r2SCAN gives Y3CoAl3Ge2 (P-62m) a bulk modulus of 97 GPa.

r2SCAN predicts that MoCoGa intermetallic (#107) has a plasma frequency of 4.42 eV, a rms Fermi velocity of 4.75 ×10⁵ m/s, a resistivity times mean free path of 12.9 ×10⁻¹⁶ Ω m², a lowest plasma frequency of 3.31 eV, a highest plasma frequency of 4.88 eV and a resistivity times mean free path along best axis of 10.3 ×10⁻¹⁶ Ω m².

r2SCAN shifted to the HSE06 gap gives the gallium vanadium oxide GaV3O9 (#15) a refractive index at 589 nm (along b) of 2.07, a refractive index at 589 nm (at 12° from c) of 2.09 and a refractive index at 589 nm (at 47° from a) of 2.10.

r2SCAN gives Ba5ZnIn2 intermetallic (#55) a mean Bader basin volume (Ba) of 35.4 Å³, a mean Bader basin volume (Zn) of 44.8 Å³ and a mean Bader basin volume (In) of 55.9 Å³.